DFT results

KTa0.75Nb0.25O3/Y0.5Bi0.5Al0.25Sc0.75O3 on Y0.5Bi0.5Al0.25Sc0.75O3(001) by a dielectric-dependent hybrid + SOC (remark: this method failed a lab check: barrier for electrons) → barrier height for electrons going from KTa$_{0.75}$Nb$_{0.25}$O$_{3}$ to Y$_{0.5}$Bi$_{0.5}$Al$_{0.25}$Sc$_{0.75}$O$_{3}$ 1.702 eV
In0.5Al0.125Ga0.375P/GaAs on GaAs(110) by HSE06 + SOC → barrier height for electrons going from In$_{0.5}$Al$_{0.125}$Ga$_{0.375}$P to GaAs -0.241 eV, barrier height for holes going from In$_{0.5}$Al$_{0.125}$Ga$_{0.375}$P to GaAs -0.536 eV, calculated band gap E$_{g}$ of In$_{0.5}$Al$_{0.125}$Ga$_{0.375}$P 2.082 eV, calculated band gap E$_{g}$ of GaAs 1.304 eV
interface of In$_{0.25}$Al$_{0.75}$As$_{0.9375}$P$_{0.0625}$ with Ga$_{0.9375}$Al$_{0.0625}$As (substrate: GaAs$_{0.9375}$Sb$_{0.0625}$(001)) by HSE06 + SOC → barrier height for electrons going from In0.25Al0.75As0.9375P0.0625 to Ga0.9375Al0.0625As -0.185 eV, barrier height for holes going from In0.25Al0.75As0.9375P0.0625 to Ga0.9375Al0.0625As -0.357 eV, calculated band gap E$_{g}$ of In$_{0.25}$Al$_{0.75}$As$_{0.9375}$P$_{0.0625}$ 1.852 eV, calculated band gap E$_{g}$ of Ga0.9375Al0.0625As 1.310 eV
interface of PbHf$_{0.75}$Zr$_{0.25}$O$_{3}$ with Pb$_{0.5}$Sr$_{0.5}$SnO$_{3}$ (substrate: PbZr$_{0.5}$Hf$_{0.5}$O$_{3}$(001)) by a dielectric-dependent hybrid + SOC (remark: this method failed a lab check: barrier for electrons) → barrier height for electrons going from PbHf0.75Zr0.25O3 to Pb0.5Sr0.5SnO3 -0.672 eV
InAs/Al0.875Ga0.125Sb on GaSb(001) by HSE06 + SOC → barrier height for electrons going from InAs to Al$_{0.875}$Ga$_{0.125}$Sb 1.374 eV, barrier height for holes going from InAs to Al$_{0.875}$Ga$_{0.125}$Sb -0.242 eV, calculated band gap E$_{g}$ of InAs 0.263 eV, calculated band gap E$_{g}$ of Al$_{0.875}$Ga$_{0.125}$Sb 1.394 eV
interface of Ga$_{0.125}$In$_{0.875}$As with InP$_{0.1875}$As$_{0.8125}$ (substrate: GaSb(001)) by HSE06 + SOC → barrier height for electrons going from Ga0.125In0.875As to InP0.1875As0.8125 0.094 eV, barrier height for holes going from Ga0.125In0.875As to InP0.1875As0.8125 0.081 eV, calculated band gap E$_{g}$ of Ga0.125In0.875As 0.218 eV, calculated band gap E$_{g}$ of InP0.1875As0.8125 0.393 eV
interface of In$_{0.375}$Al$_{0.375}$Ga$_{0.25}$As with GaSb$_{0.4375}$As$_{0.5625}$ (substrate: InP(001)) by HSE06 + SOC → barrier height for electrons going from In0.375Al0.375Ga0.25As to GaSb0.4375As0.5625 0.024 eV, barrier height for holes going from In0.375Al0.375Ga0.25As to GaSb0.4375As0.5625 -0.505 eV, calculated band gap E$_{g}$ of In$_{0.375}$Al$_{0.375}$Ga$_{0.25}$As 1.171 eV, calculated band gap E$_{g}$ of GaSb0.4375As0.5625 0.690 eV
interface of CdTe with Cd0.5625Hg0.4375Te (substrate: Cd0.5625Hg0.4375Te(001)) by HSE06 + SOC → barrier height for electrons going from CdTe to Cd0.5625Hg0.4375Te -0.525 eV, barrier height for holes going from CdTe to Cd0.5625Hg0.4375Te -0.222 eV, calculated band gap E$_{g}$ of CdTe 1.263 eV, calculated band gap E$_{g}$ of Cd0.5625Hg0.4375Te 0.516 eV
interface of Al$_{0.25}$In$_{0.75}$P with InP (substrate: InP(110)) by HSE06 + SOC → barrier height for electrons going from Al0.25In0.75P to InP -0.226 eV, barrier height for holes going from Al0.25In0.75P to InP -0.058 eV, calculated band gap E$_{g}$ of Al0.25In0.75P 1.668 eV, calculated band gap E$_{g}$ of InP 1.384 eV
interface of AlP$_{0.8125}$As$_{0.1875}$ with Ga$_{0.375}$Al$_{0.625}$P (substrate: AlAs$_{0.5625}$P$_{0.4375}$(001)) by HSE06 + SOC → barrier height for electrons going from AlP0.8125As0.1875 to Ga0.375Al0.625P 0.134 eV, barrier height for holes going from AlP0.8125As0.1875 to Ga0.375Al0.625P -0.154 eV, calculated band gap E$_{g}$ of AlP0.8125As0.1875 2.005 eV, calculated band gap E$_{g}$ of Ga0.375Al0.625P 1.985 eV
AlAs/Al0.625Ga0.375As on GaAs(001) by HSE06 + SOC → barrier height for electrons going from AlAs to Al$_{0.625}$Ga$_{0.375}$As 0.208 eV, barrier height for holes going from AlAs to Al$_{0.625}$Ga$_{0.375}$As -0.225 eV, calculated band gap E$_{g}$ of AlAs 1.971 eV, calculated band gap E$_{g}$ of Al$_{0.625}$Ga$_{0.375}$As 1.955 eV
interface of AlP$_{0.0625}$As$_{0.9375}$ with Ga$_{0.5625}$In$_{0.4375}$P (substrate: GaAs(001)) by HSE06 + SOC → barrier height for electrons going from AlP0.0625As0.9375 to Ga0.5625In0.4375P 0.093 eV, barrier height for holes going from AlP0.0625As0.9375 to Ga0.5625In0.4375P -0.125 eV, calculated band gap E$_{g}$ of AlP0.0625As0.9375 1.987 eV, calculated band gap E$_{g}$ of Ga0.5625In0.4375P 1.955 eV
InSb/In0.75Ga0.25Sb on InSb(001) by HSE06 + SOC (remark: a layer has next to no gap) → barrier height for electrons going from InSb to In$_{0.75}$Ga$_{0.25}$Sb -0.099 eV, barrier height for holes going from InSb to In$_{0.75}$Ga$_{0.25}$Sb -0.064 eV, calculated band gap E$_{g}$ of InSb 0.077 eV, calculated band gap E$_{g}$ of In$_{0.75}$Ga$_{0.25}$Sb -0.086 eV
PbTiO3/KTa0.5Sb0.5O3 on PbTiO3(001) by a dielectric-dependent hybrid + SOC (remark: this method failed a lab check: barrier for electrons) → barrier height for electrons going from PbTiO$_{3}$ to KTa$_{0.5}$Sb$_{0.5}$O$_{3}$ 1.245 eV
interface of AlAs with Ga$_{0.5625}$Al$_{0.4375}$As (substrate: AlAs(110)) by HSE06 + SOC → barrier height for electrons going from AlAs to Ga0.5625Al0.4375As 0.229 eV, barrier height for holes going from AlAs to Ga0.5625Al0.4375As -0.334 eV, calculated band gap E$_{g}$ of AlAs 1.992 eV, calculated band gap E$_{g}$ of Ga0.5625Al0.4375As 1.888 eV
interface of Zn$_{0.5625}$Cd$_{0.0625}$Mg$_{0.375}$S with ZnTe$_{0.1875}$Se$_{0.8125}$ (substrate: GaAs(110)) by HSE06 + SOC → barrier height for electrons going from Zn0.5625Cd0.0625Mg0.375S to ZnTe0.1875Se0.8125 0.011 eV, barrier height for holes going from Zn0.5625Cd0.0625Mg0.375S to ZnTe0.1875Se0.8125 -1.255 eV, calculated band gap E$_{g}$ of Zn$_{0.5625}$Cd$_{0.0625}$Mg$_{0.375}$S 3.264 eV, calculated band gap E$_{g}$ of ZnTe0.1875Se0.8125 2.020 eV